DFT results

Within optB88-vdW//rev-vdW-DF2, the reaction Rh(CH2CHCH2)* + O* → Rh* + CH2CH(CH2)O* on Rh(211) (remark: this method puts whole depositions too far uphill) is found to have a reaction energy relative to isolated adsorbed species, without coadsorbate interactions of 1.25 eV.
Within RPBE//rev-vdW-DF2, CH3I(ads) → CH3(ads) + I(ads) on Ni-terminated δ-Ni2Si(100) (axes b < a < c) (remark: not checked against measurements) is found to have a reaction energy relative to isolated adsorbed species, without coadsorbate interactions of -1.08 eV.
Ru(C2H4)Cl3* dissociation into RuCl3* and C2H4* on Ru(0001) was studied in rev-vdW-DF2 (remark: this method puts whole depositions too far uphill), where its reaction energy relative to isolated adsorbed species, without coadsorbate interactions equals 0.30 eV.
The reaction iPrOH → OiPr* + H* (by O-H scission, with the H going to the surface's N; iPrOH = isopropanol) on clean TiN(100) (1.16 nm² supercell) was studied in RPBE//r2SCAN+rVV10 (remark: not checked against measurements; its electronic state is in doubt), where its ΔE, separated reactants → adsorbed products equals 0.15 eV.
the step H2* + F* → HF* + H* on Mo(110) with a preadsorbed F coverage of 10.7 nm⁻² (surface cell area 1.12 nm²) was studied in r2SCAN+rVV10//rev-vdW-DF2 (remark: not checked against measurements; an adsorbed state may be short-lived; the layer rearranges into a higher form than its reference, and a lower one may exist; the layer has a lower arrangement that the search missed), where its reaction energy relative to isolated adsorbed species, without coadsorbate interactions equals 0.35 eV.
The reaction C6H11* + H2 → C6H12 + H* at a full inhibitor layer of 3-hexyne (bound by hexyne + H* → C6H11*; 2.5 per nm²) on non-crystalline HfO2 with 6.7 surface OH groups per square nanometer (1.19 nm² supercell) was studied in rev-vdW-DF2//r2SCAN+rVV10 (remark: r2SCAN+rVV10 missed its lab check on layers' densities and losses; one patch of a glass that a learned potential made), where its reaction energy to the fully separated products, referenced to the separated reactants equals -0.28 eV.
the surface reaction Mo(PF3)6_ads → Mo(PF3)5_ads + PF3_ads on Mo3Si(110), Si termination was studied in rev-vdW-DF2 (remark: this method puts whole depositions too far uphill; a ligand is bound by another atom than usual), where its reaction energy relative to isolated adsorbed species, without coadsorbate interactions equals -1.04 eV.
Within rev-vdW-DF2, the surface reaction RhH(ads) + H(ads) → Rh(ads) + H2(ads) on RhAl(110), Al/Rh-terminated (remark: this method puts whole depositions too far uphill) is found to have a reaction energy relative to isolated adsorbed species, without coadsorbate interactions of 0.48 eV.
Within r2SCAN+rVV10//rev-vdW-DF2, fluorine loss from adsorbed SiClF3 (SiClF3* → SiClF2* + F*) on the Si/Ti-terminated C54-TiSi2(131) slab with bulk axes a < b < c (remark: not checked against measurements) is found to have a reaction energy relative to isolated adsorbed species, without coadsorbate interactions of -1.79 eV.
The etch step (*Si)2(*SiF)SiF → the surface without it + SiF2(g) (SiF2 leaving, with its neighbour's F; once the site has reacted with 1 F2) on bare Si(100) slab with p(2×2) buckled dimer rows (1.18 nm² surface cell) was studied in r2SCAN+rVV10 (remark: not checked against measurements; for the first to leave a perfect terrace; it's only for a move to another site; its electronic state is in doubt; other bonds change too), where its reaction energy with the products still adsorbed equals 2.94 eV.
the reaction Ir(acac)(CO)* → Ir(CO)* + acac* on Ir(111) (acac: acetylacetonate) was studied in optB88-vdW//rev-vdW-DF2 (remark: this method puts whole depositions too far uphill), where its reaction energy relative to isolated adsorbed species, without coadsorbate interactions equals 0.47 eV.
The reaction [C6H5S]* + Mo(CO)6 → [C6H5S]Mo(CO)5* + CO at a full inhibitor layer of benzenethiol (bound by PhSH + NH2* → C6H5S* + NH3; 3.4 per nm²) on amorphous Si3N4 with 4.3 NH2 and 4.3 NH per nm² (1.16 nm² cell) was studied in optB88-vdW//r2SCAN+rVV10 (remark: not checked against measurements; its edge-sharing tetrahedra may be unusually reactive; one patch of a glass that a learned potential made; the slab has a lower form), where its ΔE, separated reactants → adsorbed products equals 1.45 eV.
The reaction Si-H + H2O → Si-OH + H2 of one molecule with one Si-H bond in hydrogenated amorphous silicon carbide (a-SiC:H, 42 at.% H, Si40C44H60 cell) (single site chosen for low TS energy, bond length: 1.49 Å, attacked Si coordination: H 1.49 Å, C 1.86 Å, C 1.90 Å, C 1.92 Å, leaving H coordination: 1 Si) was studied in r2SCAN on r2SCAN+rVV10 geometries (remark: the same calculation in r2SCAN+rVV10 missed its lab check on reaction energies; the glass is a bond-switching model), where its ΔE_rxn (vs. free molecule + empty glass, by-product removed to the gas phase, negative = favourable) equals -0.92 eV.
Within r2SCAN+rVV10//rev-vdW-DF2, the reaction Ta(N(CH3)2)(NH2)* → Ta(N(CH3)2)* + NH2* on N-terminated ε-TaN(10-11) (remark: this method puts whole depositions too far uphill) is found to have a reaction energy relative to isolated adsorbed species, without coadsorbate interactions of -0.07 eV.
Within rev-vdW-DF2, the reaction SiBrI* → SiI* + Br* on Si-terminated hexagonal MoSi2(10-11) (remark: not checked against measurements; the surface itself rearranges) is found to have a reaction energy relative to isolated adsorbed species, without coadsorbate interactions of -0.51 eV.
Within HSE06-D3(BJ)//r2SCAN+rVV10 with a ωB97M-V cluster correction, the etch step (*O)3Sn(OH) + HF(g) → (*O)3SnF + H2O(g) (HF replacing OH; Sn in place of the reacting Si atom) on α-cristobalite SiO2(101) with 4.9 single silanols per nm² (1.63 nm² cell) (remark: not checked against measurements) is found to have an E_rxn (non-interacting products minus non-interacting reactants) of -0.11 eV, a final-state energy relative to the separated reactants (products still adsorbed) of -0.80 eV and a desorption energy E_des of the volatile product of 0.69 eV.
the reaction Ir(Me-amd)* + H* → Ir* + HMe-amd* on Si-terminated IrSi(011) (axes b < a < c) (HMe-amd: N,N'-dimethylacetamidine, Me-amd: N,N'-dimethylacetamidinate) was studied in optB88-vdW//rev-vdW-DF2 (remark: this method puts whole depositions too far uphill), where its reaction energy relative to isolated adsorbed species, without coadsorbate interactions equals 0.49 eV.
Within optB88-vdW//rev-vdW-DF2, the reaction Mo(NH2)I2* → Mo(NH2)I* + I* on Mo/N-terminated β-Mo2N(001) (remark: this method puts whole depositions too far uphill; the program warned about an electronic state) is found to have a reaction energy relative to isolated adsorbed species, without coadsorbate interactions of -0.47 eV.
Within optB88-vdW//rev-vdW-DF2, the reaction SiCl2OC(CH3)(CHC(CH3)(O))* → acac* + SiCl2* on Ni/Si-terminated NiSi(010) (axes b < a < c) (acac: acetylacetonate) (remark: not checked against measurements) is found to have a reaction energy relative to isolated adsorbed species, without coadsorbate interactions of -0.60 eV.
Within rev-vdW-DF2, the reaction CuCl* + Si* → Cu* + SiCl* on Cu(111) (remark: this method puts whole depositions too far uphill) is found to have a reaction energy relative to isolated adsorbed species, without coadsorbate interactions of -0.20 eV.
Within RPBE//rev-vdW-DF2, the bond-breaking step that turns adsorbed CH3N(C)CH2CH2N(CH3)CH3 into adsorbed CH3N(C)CH2CH2N(CH2)CH3 plus hydrogen adatom on Al/Ni-terminated NiAl(110) (remark: not checked against measurements) is found to have a reaction energy relative to isolated adsorbed species, without coadsorbate interactions of 0.76 eV.
The etch step *PtO + *O → PtO2(g) (the Pt is an adatom, and takes O from the terrace) on Pt(111) with a terrace O density of 8.4 per nm² (1.07 nm² surface cell) was studied in r2SCAN+rVV10 (remark: not checked against measurements), where its ΔE_rxn (to separated products) equals 1.02 eV, its reaction energy with the products still adsorbed equals -0.97 eV and its desorption energy of the volatile product equals 1.99 eV.
Within optB88-vdW//rev-vdW-DF2, the reaction WBr5* + H* → WBr4* + HBr* on Si-terminated tetragonal WSi2(112) (remark: this method puts whole depositions too far uphill; the surface itself rearranges) is found to have a reaction energy relative to isolated adsorbed species, without coadsorbate interactions of 1.27 eV.
Within r2SCAN+rVV10, the reaction Mo(MeCp)(CO)2(NO) → Mo(MeCp)(CO)(NO)* + CO (Mo(MeCp)(CO)2(NO) = dicarbonyl(methylcyclopentadienyl)(nitrosyl)molybdenum) on hydroxylated m-ZrO2(-111) with 4.5 bridging OH/nm² (1.33 nm² supercell) (remark: not checked against measurements) is found to have a ΔE, separated reactants → adsorbed products of -0.41 eV, a reaction energy to the fully separated products, referenced to the separated reactants of -0.19 eV and an E_des of the gaseous product of 0.22 eV.
Within optB88-vdW//rev-vdW-DF2, the reaction Al(N(CH3)2)* → Al* + N(CH3)2* on Al-terminated θ-CuAl2(001) (remark: this method puts whole depositions too far uphill) is found to have a reaction energy relative to isolated adsorbed species, without coadsorbate interactions of -0.03 eV.